Simulation summary

rev-vdW-DF2//r2SCAN+rVV10 gives the reaction O-H* + GaMe3 → O-GaMe2* + CH4 (first ligand exchange) on hydroxylated α-phase Al₂O₃(0001) at 5.1 terminal plus 5.1 bridging OH per nm² (computational cell spanning 1.37 nm^2) (remark: r2SCAN+rVV10 missed its lab check on barriers; includes a rearrangement after desorption) an overall barrier (largest rise from any state to a later one, desorption included) of 0.66 eV. r2SCAN+rVV10 gives the reaction O-H* + CrCp2 → O-Cr(C5H5)* + CpH (first ligand exchange) on hydroxylated (101) surface of α-cristobalite SiO₂, 4.9 OH nm⁻², all single silanols (1.63 nm² simulation cell) (remark: this method missed its lab check on barriers; a spin crossing wasn't calculated; the path ends above the lowest product, and the step's own rise may be far lower) an overall barrier (largest rise from any state to a later one, desorption included) of 1.51 eV.